DFT results

Mo2C (#60), interstitial Ru by DFT-r2SCAN -> Ru Bader charge -0.38 e, μ(Ru) 0.0 Bohr magnetons, relaxation volume 16.0 Å3, minimum Ru-Mo distance 2.24 Å, minimum Ru-C distance 2.26 Å
amorphous In-Ga-Zn oxide (In:Ga:Zn = 1:2:1), Zn atom (bonded to 4 O; 2.54 Å from the defect) at interstitial H (charge -1; as a hydroxyl; nearest metals Zn at 2.5 Å, Zn at 2.5 Å, Zn at 2.5 Å, Ga at 3.2 Å and Ga at 3.2 Å) by LAK on r2SCAN geometries (remark: such values missed their lab check; a learned potential made the glass; metals trap two of the electrons, and in HSE06 such forms are almost never as stable as charge +1; includes a lasting rearrangement of the glass) -> ⁶⁷Zn quadrupolar coupling constant C_Q -33.6 MHz
reaction SiBr3I* → SiBr3* + I* on Si-terminated ZrSi2(021) (axes c < a < b) by harmonic transition-state theory on r2SCAN+rVV10//rev-vdW-DF2 (remark: the same calculation in rev-vdW-DF2 missed its lab check on barriers; the saddle is mainly another motion than the bond's breaking) -> base-10 logarithm of the forward reaction rate constant in s⁻¹ at 200 °C 11.5, base-10 logarithm of the forward reaction rate constant in s⁻¹ at 300 °C 11.6, base-10 logarithm of the forward reaction rate constant in s⁻¹ at 400 °C 11.8, log10 kb (s⁻¹ per site, unit coverages) at 300 °C -6.2, log10 of the reaction probability per incident gas molecule at 300 °C -0.2
Me-amd adsorbed on Ru(10-15), Me-amd: N,N'-dimethylacetamidinate by r2SCAN+rVV10//rev-vdW-DF2 (remark: the same calculation in rev-vdW-DF2 missed its lab check) -> energy of formation from CH4(g), NH3(g) and H2(g) 2.23 eV
gas-phase ligand exchange between SiCl(CH3)3 and BH3 to form SiHCl(CH3)2 and BH2CH3 by r2SCAN-D4//ωB97X-D3(BJ) (remark: not checked against measurements) -> ΔH‡(298 K) relative to separated reactants on the singlet surface 34.3 kJ mol⁻¹
aqueous-phase scission of the indium–antimony bond in InCl2(H2O)-SbH2 (a molecular model for InSb) by the OH⁻ ion, 3 further explicit waters, etchant at 1 mol/L, an alternative to the lowest path found, hydrolysis by ωB97M-V/C-PCM//B3LYP-D4 (remark: this method missed its lab check; the metal has fewer neighbors than in many solids, so may react far more easily than its film; the metal may hold too few waters; ωB97M-V's barriers on metals are below measured ones) -> Gibbs free energy of activation ΔG‡ at 25 °C for the greatest climb from the reactants or any previously reached minimum 145.0 kJ mol⁻¹
rock salt ZnO with Ca on 33.3% of the cation sites, stress-free, one quasi-random Zn32Ca16O48 cell by DFT-r2SCAN (remark: the same calculation in r2SCAN+rVV10 missed its lab check) -> energy relative to the wurtzite phase 54.0 meV per formula unit
diamond cubic Si (Fd-3m), interstitial Na, charge +1, no free-carrier scattering, 1e20 defects/cm³ by HSE06 (partly with r2SCAN force constants) + T-matrix and Boltzmann transport (remark: the same calculation in r2SCAN missed its lab check on dopants that give free carriers) -> κL (300 K, massless defect, IFC perturbation only) 129 W m⁻¹ K⁻¹
polar Pca2_1 ZrO2(001) slab between the (110) faces of two tungsten electrodes shorted together, t = 8 cation planes, W (bcc) strained to film, abrupt, single-domain, P relative to Fm-3m fluorite by r2SCAN+rVV10 (remark: not checked against measurements) -> out-of-plane polarization change ΔPz from cubic fluorite to the film-center structure at zero field 57.3 μC cm⁻², electric flux density D at mid-thickness of the film 57.6 μC cm⁻², out-of-plane strain at the film centre with respect to bulk constrained to the same in-plane lattice -0.3 %, average out-of-plane polar cation–anion displacement in the bulk 0.29 Å
aqueous conversion of [Ge(C6H5O7)(OH)2(H2O)]⁻ (octahedral, singlet, ligand bound by 1 alcohol O and 2 carboxyl O, protonated at carboxyl O) to [Ge(C6H5O7)(OH)2]⁻ (square pyramidal, singlet, ligand bound by 1 alcohol O and 2 carboxyl O, protonated at carboxyl O), balanced by liquid water; ligand, in any protonation state: citrate by PBE0-D3(BJ)/SMD//B3LYP-D4 with no outer waters (remark: not checked against measurements) -> standard Gibbs free energy change at 25 °C 5.1 kJ mol⁻¹
isolated neutral W–Ir atom pair, in the lowest electronic state located by scalar-relativistic r2SCAN -> gap from the lowest to the next electron configuration found with the atoms 1 Å apart 0.11 eV, gap from the lowest to the next electron configuration found with the atoms 1.1 Å apart 0.02 eV, gap from the lowest to the next electron configuration found with the atoms 1.2 Å apart 0.04 eV, gap from the lowest to the next electron configuration found with the atoms 1.3 Å apart 0.28 eV, gap from the lowest to the next electron configuration found with the atoms 1.4 Å apart 0.60 eV, gap from the lowest to the next electron configuration found with the atoms 1.5 Å apart 0.64 eV
Mo (#229), slip on (100) with slip vector [001] by RPBE on r2SCAN geometries (remark: not checked against measurements) -> unstable stacking fault energy γ_usf with relaxation only normal to the slip plane 2696 mJ/m²
AuCd-type MoIr by LAK (remark: not checked against measurements) -> G/A (ballistic) across (111) 1.12 ×10¹⁵ S/m², ⟨G/A⟩ in the ballistic limit, averaged over all plane normals 1.08 ×10¹⁵ S/m²
reactant complex of the gas-phase protolysis MoCp(CO)2(NO) + HCOOH → Mo(HCOO)(CO)2(NO) + CpH, spin singlet by PW6B95-D3(BJ)//ωB97X-D3(BJ) (remark: not checked against measurements) -> ΔH_298 with respect to the isolated reactants -25.0 kJ mol⁻¹
HMe-amd adsorbed on Co(0001), HMe-amd: N,N'-dimethylacetamidine by rev-vdW-DF2 (remark: this method missed its lab check) -> energy of adsorption (negative = exothermic) -1.53 eV, energy of formation from CH4(g), NH3(g) and H2(g) 3.01 eV
amorphous gallium-zinc oxide (5:1 Ga:Zn), O atom (neighbours Ga at 1.82 Å (which has 4 O), Ga at 1.84 Å (5 O), Ga at 1.90 Å (4 O); 2.58 Å from the defect) at interstitial H (charge -1; as H on metal; nearest metals Ga at 1.6 Å, Ga at 2.5 Å, Ga at 2.8 Å, Ga at 3.0 Å and Ga at 3.3 Å) by HSE06 ΔSCF on r2SCAN geometries (remark: not checked against measurements; a learned potential made the glass; usually not the lowest form at this charge; without the cell's charged background, about 0.2 eV higher per unit of positive charge) -> ΔEB(O 1s) with respect to the pristine-film O average -0.50 eV
antipolar orthorhombic Pbca Hf0.5Zr0.5O2 with a gallium cation fraction of 6.25% and a compensating oxygen-vacancy concentration of 1.56% of O sites, coherent with the (001) plane of the polar phase at +1% biaxial strain, in its own most stable orientation, one SQS supercell (Hf15Zr15Ga2O63) by r2SCAN+rVV10 -> average Bader charge per Ga atom 2.00 e, average Bader charge per Hf atom 2.73 e, average Bader charge per Zr atom 2.68 e, average Bader charge per O atom -1.35 e
O vacancy near the amorphous SiO2/amorphous InGaZnO4 interface (model 2), distance to interface 1 = 4.2 Å, in a-InGaZnO4, Ga coordination number 3 by DFT-HSE06 (remark: one site in one model; a metastable level; the glass itself may hold the carrier; this method missed its lab check) -> thermodynamic charge-state transition energy (+1/0) measured from the valence band top of amorphous InGaZnO4 2.18 eV, trap level (+1/0) below EC of a-InGaZnO4 0.45 eV, thermodynamic charge-state transition energy (+1/0) measured from the valence band top of amorphous SiO2 3.63 eV, trap level (+1/0) below EC of a-SiO2 3.84 eV
reaction CoCp(CO)2(g) + 2 SiH4(g) → CoSi2(s) + 5/2 C2H2(g) + 2 CO(g) + 4 H2(g) by RPBE//rev-vdW-DF2 (remark: this method missed its lab check, putting depositions too far uphill) -> reaction energy (electronic) 5.07 eV, Gibbs reaction energy at 200 °C, all gases at 1 bar each 1.08 eV, Gibbs reaction energy at 300 °C, all gases at 1 bar each 0.34 eV, Gibbs reaction energy at 400 °C, all gases at 1 bar each -0.40 eV
Ag adatom on free-standing DV-graphene with 4 rim C atoms exchanged for N, at its landing site by r2SCAN+rVV10 (remark: the spin state depends on the k-mesh) -> atomic moment of silver by Hirshfeld analysis 0.04 Bohr magnetons, M_tot 0.98 Bohr magnetons
Si(SiH3)(SnH3)(OH)-H + H2O2 reaction (aqueous Si-H oxidation, cluster model of SiGeSn), microsolvated by 3 additional waters, 1 mol/L etchant, concerted oxidation by ωB97M-V/SMD//B3LYP-D4 (remark: this method missed its lab check; probably too high, as this functional overestimates saddles with a long O-O bond) -> ΔG(separated reactants → TS) at 25 °C with Si–O/H–O forming, Si–H/O–O breaking and 3 H transferring 162.1 kJ mol⁻¹
europium-doped tetragonal Hf0.5Zr0.5O2 (space group P42/nmc) with Eu on 6.25% of its cation sites and compensating vacancies on 1.56% of its O sites, 0 GPa, Hf15Zr15Eu2O63 quasirandom supercell, single configuration by DFT-HSE06 (remark: not checked against measurements; the tetragonal cell is distorted, and is tetragonal only on average) -> pseudocubic lattice parameter, shortest axis 5.106 Å, intermediate-length cell edge in the pseudocubic setting 5.110 Å, pseudocubic long-axis length 5.190 Å
NiSi2 (Fm-3m), free-standing 4.04 nm thick (111) film, 39 atomic layers, both faces Si-terminated and cut 0.78 Å above the next Ni layer, 300 K, current along [10-1] by RPBE on rescaled r2SCAN geometries (remark: not checked against measurements) -> ballistic conductance divided by width (Gb/W) 26.8 G₀/nm, ballistic conductance per unit area 0.505 ×10¹⁵ S/m², ballistic conductance per unit area relative to bulk 0.849, σ/σ_bulk (same constant τ) 0.671
ZrO2 (monoclinic, P21/c), in-plane cell vectors of the polar phase's (001) plane scaled by +1% biaxial strain, own orientation of lowest energy by DFT-PBEsol (remark: not checked against measurements) -> pseudocubic lattice parameter, shortest axis 5.101 Å, intermediate-length cell edge in the pseudocubic setting 5.243 Å, pseudocubic long-axis length 5.309 Å